HSE06 predicts that a F substitutional on O next to a Mg substitutional on Al in alpha-Al2O3 (most stable configuration of each charge state) (remark: the supercell may bias an open shell's anisotropy; not checked against measurements) has a lowest principal value of the elastic dipole (positive if it expands the crystal) (charge +1, Fermi level at the valence band top) of 5.3 eV, a middle principal value of the elastic dipole (positive if it expands the crystal) (charge +1, Fermi level at the valence band top) of 9.4 eV and a highest principal value of the elastic dipole (positive if it expands the crystal) (charge +1, Fermi level at the valence band top) of 13.8 eV.
DD-r²SCAN gives a Mg substitutional on Hf next to a H interstitial in HfO2 (Pca21, #29) (most stable configuration of each charge state) (remark: not checked against measurements) a lowest principal value of the elastic dipole (positive if it expands the crystal) (charge -1, Fermi level at the valence band top) of 0.3 eV, a middle principal value of the elastic dipole (positive if it expands the crystal) (charge -1, Fermi level at the valence band top) of 2.9 eV and a highest principal value of the elastic dipole (positive if it expands the crystal) (charge -1, Fermi level at the valence band top) of 5.4 eV.
HSE06 predicts that Ge on Al's site next to a vacancy of Al in wurtzite AlN (P63mc) (in its lowest form at each charge) (remark: not checked against measurements) has a lowest principal value of the elastic dipole (positive if it expands the crystal) (charge -1, Fermi level at the valence band top) of -4.2 eV, a middle principal value of the elastic dipole (positive if it expands the crystal) (charge -1, Fermi level at the valence band top) of 11.1 eV and a highest principal value of the elastic dipole (positive if it expands the crystal) (charge -1, Fermi level at the valence band top) of 11.3 eV.
HSE06 gives a La interstitial in β-Si3N4 (minimum-energy geometry along the jump path) (remark: not checked against measurements) a lowest principal value of the elastic dipole (positive if it expands the crystal) (charge +3, Fermi level at the valence band top) of -3.1 eV, a middle principal value of the elastic dipole (positive if it expands the crystal) (charge +3, Fermi level at the valence band top) of 22.0 eV and a highest principal value of the elastic dipole (positive if it expands the crystal) (charge +3, Fermi level at the valence band top) of 22.0 eV.
r2SCAN gives a C substitutional on O next to a N substitutional on O in monoclinic ZrO2 (most stable configuration of each charge state) (remark: not checked against measurements) a lowest principal value of the elastic dipole (positive if it expands the crystal) (charge +1, Fermi level at the valence band top) of -4.1 eV, a middle principal value of the elastic dipole (positive if it expands the crystal) (charge +1, Fermi level at the valence band top) of 2.7 eV and a highest principal value of the elastic dipole (positive if it expands the crystal) (charge +1, Fermi level at the valence band top) of 5.1 eV.
r2SCAN predicts that an aluminum–oxygen divacancy in rhombohedral LaAlO3 (R-3c, #167) (most stable configuration of each charge state) (remark: rough, as the host's stress is far from linear; not checked against measurements) has a lowest principal value of the elastic dipole (positive if it expands the crystal) (charge -1, Fermi level at the valence band top) of 1.0 eV, a middle principal value of the elastic dipole (positive if it expands the crystal) (charge -1, Fermi level at the valence band top) of 4.6 eV and a highest principal value of the elastic dipole (positive if it expands the crystal) (charge -1, Fermi level at the valence band top) of 7.7 eV.
DD-r²SCAN gives a H interstitial in zinc-blende ZnS (F-43m, #216) (most stable configuration of each charge state) (remark: not checked against measurements) a lowest principal value of the elastic dipole (positive if it expands the crystal) (charge -1, Fermi level at the valence band top) of 0.4 eV, a middle principal value of the elastic dipole (positive if it expands the crystal) (charge -1, Fermi level at the valence band top) of 2.0 eV and a highest principal value of the elastic dipole (positive if it expands the crystal) (charge -1, Fermi level at the valence band top) of 3.0 eV.
DD-r²SCAN predicts that an As-vacancy complex in Si (most stable configuration of each charge state) has a lowest principal value of the elastic dipole (positive if it expands the crystal) (charge 0) of -21.7 eV, a middle principal value of the elastic dipole (positive if it expands the crystal) (charge 0) of -4.7 eV and a highest principal value of the elastic dipole (positive if it expands the crystal) (charge 0) of 0.9 eV.
r2SCAN predicts that an oxygen divacancy in cubic Sc2O3 (Ia-3, #206) (most stable configuration of each charge state) (remark: the supercell may bias an open shell's anisotropy; not checked against measurements) has a lowest principal value of the elastic dipole (positive if it expands the crystal) (charge -1, Fermi level at the valence band top) of -0.2 eV, a middle principal value of the elastic dipole (positive if it expands the crystal) (charge -1, Fermi level at the valence band top) of 1.6 eV and a highest principal value of the elastic dipole (positive if it expands the crystal) (charge -1, Fermi level at the valence band top) of 4.5 eV.
r2SCAN gives a F substitutional on C next to a F interstitial in 4H-SiC (most stable configuration of each charge state) (remark: not checked against measurements) a lowest principal value of the elastic dipole (positive if it expands the crystal) (charge 0) of 14.6 eV, a middle principal value of the elastic dipole (positive if it expands the crystal) (charge 0) of 15.3 eV and a highest principal value of the elastic dipole (positive if it expands the crystal) (charge 0) of 21.3 eV.
HSE06 gives an arsenic–gallium divacancy in GaAs (most stable configuration of each charge state) a lowest principal value of the elastic dipole (positive if it expands the crystal) (charge +1, Fermi level at the valence band top) of -0.6 eV, a middle principal value of the elastic dipole (positive if it expands the crystal) (charge +1, Fermi level at the valence band top) of 1.8 eV and a highest principal value of the elastic dipole (positive if it expands the crystal) (charge +1, Fermi level at the valence band top) of 4.9 eV.
HSE06 gives a Si substitutional on Hf next to the O self-interstitial in HfZrO4 (Pc, #7) (chemically ordered alloy, most stable configuration at every charge state) (remark: not checked against measurements) a lowest principal value of the elastic dipole (positive if it expands the crystal) (charge +2, Fermi level at the valence band top) of 3.5 eV, a middle principal value of the elastic dipole (positive if it expands the crystal) (charge +2, Fermi level at the valence band top) of 12.9 eV and a highest principal value of the elastic dipole (positive if it expands the crystal) (charge +2, Fermi level at the valence band top) of 19.0 eV.
DD-r²SCAN predicts that O on a lattice site in Ge (most stable configuration of each charge state) has a lowest principal value of the elastic dipole (positive if it expands the crystal) (charge 0) of -11.2 eV, a middle principal value of the elastic dipole (positive if it expands the crystal) (charge 0) of -10.8 eV and a highest principal value of the elastic dipole (positive if it expands the crystal) (charge 0) of 4.0 eV.
r2SCAN gives a Li substitutional on Zn next to the O vacancy in ZnO (most stable configuration of each charge state) (remark: not checked against measurements) a lowest principal value of the elastic dipole (positive if it expands the crystal) (charge +1, Fermi level at the valence band top) of 6.1 eV, a middle principal value of the elastic dipole (positive if it expands the crystal) (charge +1, Fermi level at the valence band top) of 7.9 eV and a highest principal value of the elastic dipole (positive if it expands the crystal) (charge +1, Fermi level at the valence band top) of 8.8 eV.
r2SCAN gives a P substitutional on Si in C54 TiSi2 (Fddd, #70) (remark: not checked against measurements) a lowest principal value of the elastic dipole (positive if it expands the crystal) of -2.9 eV, a middle principal value of the elastic dipole (positive if it expands the crystal) of -0.9 eV and a highest principal value of the elastic dipole (positive if it expands the crystal) of -0.6 eV.
r2SCAN gives a F substitutional on O next to the O vacancy in rutile GeO2 (P42/mnm, #136) (minimum-energy geometry along the jump path) (remark: a rival form or path lies close; not checked against measurements) a lowest principal value of the elastic dipole (positive if it expands the crystal) (charge +1, Fermi level at the valence band top) of -8.2 eV, a middle principal value of the elastic dipole (positive if it expands the crystal) (charge +1, Fermi level at the valence band top) of -0.7 eV and a highest principal value of the elastic dipole (positive if it expands the crystal) (charge +1, Fermi level at the valence band top) of 4.6 eV.